Calculations on a free-standing (101) film of 12 cation layers cut from polar orthorhombic (Pca21) HfO2 (polar axis c, with 1 × (OH⁻ added on the positive face and H⁺ added on the negative face) per 36 Å² cell) with r2SCAN+rVV10 (remark: not checked against measurements) yield a mean bond length in cation plane 7 from the P+ surface of 2.131 Å, a mean bond length in cation plane 8 from the P+ surface of 2.130 Å, a mean bond length in cation plane 9 from the P+ surface of 2.131 Å, a mean bond length in cation plane 10 from the P+ surface of 2.130 Å, a mean bond length in cation plane 11 from the P+ surface of 2.123 Å and a mean bond length in cation plane 12 from the P+ surface of 2.065 Å.
With r2SCAN+rVV10, we obtain for a free-standing (101) slab of polar orthorhombic (Pca21) ZrO2 with 8 cation layers (polar axis c, at +1.5% biaxial strain, with 1 × (OH⁻ added on the positive face and H⁺ added on the negative face) per 38 Å² cell) (remark: not checked against measurements) a mean bond length in cation plane 7 from the P+ surface of 2.150 Å and a mean bond length in cation plane 8 from the P+ surface of 2.079 Å.
With r2SCAN+rVV10, we obtain for a free-standing (011) slab of polar orthorhombic (Pca21) Hf0.5Zr0.5O2 with 8 cation layers (polar axis c, Hf and Zr in alternate planes, with 1 × (F⁻ added on the positive face and H⁺ added on the negative face) per 37 Å² cell) (remark: not checked against measurements) a mean bond length in cation plane 7 from the P+ surface of 2.146 Å and a mean bond length in cation plane 8 from the P+ surface of 2.087 Å.